Simulation summary

| Formula | Space group | Theory | Result |
|---|---|---|---|
| ferroelastic K1.5Na0.5SeO4 | - | r²SCAN | elastic constant (C44) 17.8 GPa; elastic constant (C55) 16.3 GPa; elastic constant (C66) 22.8 GPa; elastic constant (C15) 2.6 GPa; elastic constant (C25) 0.6 GPa; elastic constant (C35) 1.1 GPa |
| VAuO4 | Cc, no. 9 | r2SCAN+rVV10 | electron mass within layers 1.5 m_e; electron density of states mass 5.3 m_e; effective density of conduction states at 300 K 3e+20 per cm³; distance to the next conduction band 0.30 eV; hole mass 2.5 m_e; hole mass within layers 2.1 m_e |
| Al3Co4Ti | I4/mmm, no. 139 | r²SCAN | interband ε2 (3 eV) 17; interband ε2 (5 eV) 9.0 |
| Co3Fe4 | R-3m, no. 166 | r²SCAN | magnetisation 2.44 T; spin polarisation at Fermi level -34 % |
| CrSbS2 | P2_1/m, no. 11 | r²SCAN | volume 21.1 Å³ per atom |
| ordered TiI1.5Cl1.5 | Amm2, no. 38 | r2SCAN+U+rVV10 | hole mass (along a) 1.2 m_e; hole mass (along c) 6.2 m_e; hole mass (along b) 46 m_e |
| Sn2IrSc6 | P-62m, no. 189 | r²SCAN | log moment slope with log volume -1.50; hydrostatic bulk modulus 79.5 GPa |
| GaAuS2 | R-3m, no. 166 | r²SCAN | field gradient Vzz (Ga) 0.58 ×10²¹ V/m²; field gradient's asymmetry (Ga) 0.00; quadrupole coupling size (Ga) 2.40 MHz; highest NQR line (Ga) 1.20 MHz; field gradient Vzz (S) 4.58 ×10²¹ V/m²; field gradient's asymmetry (S) 0.00 |
| La2PaPuN6 | P21/c | HSE | theoretical band gap 1.89 eV |
| Mn4TaHf3 | P4/mmm, no. 123 | r²SCAN | shear modulus 68.6 GPa; Young's modulus 175 GPa; Poisson ratio 0.28; density 11.9 g/cm³; hydrostatic bulk modulus 129 GPa; universal anisotropy index 0.38 |
| Au2RuZr | P4/mmm, no. 123 | HSE | theoretical band gap 0.00 eV |
| GaMgY3 | Cmcm, no. 63 | r²SCAN | formation energy -0.31 eV per atom |
| AuCu5Pd2 | I4/mmm, no. 139 | r²SCAN | absorption of a small sphere in water (400 to 700 nm) 21 μm²/μm³; absorption of a small sphere in water (700 to 1350 nm) 4.8 μm²/μm³ |
| IrRu4Ti5 | P4/mmm, no. 123 | r²SCAN | absorption of a small sphere in water (400 to 700 nm) 6.8 μm²/μm³; absorption of a small sphere in water (700 to 1350 nm) 3.4 μm²/μm³ |
| C6ON2S4F | Cmc21 | HSE | electron mass in the lightest direction 0.31 m_e; electron mass in the heaviest direction 9.0 m_e; electron density of states mass 1.9 m_e; effective density of conduction states at 300 K 6.8e+19 per cm³ |
| SnRhS3 | P2_1/m, no. 11 | r2SCAN+rVV10 | interband ε2 (0.5 eV) 8.4; interband ε2 (0.75 eV) 7.0; interband ε2 (1 eV) 5.2; interband ε2 (1.25 eV) 15; interband ε2 (1.5 eV) 21; interband ε2 (2 eV) 12 |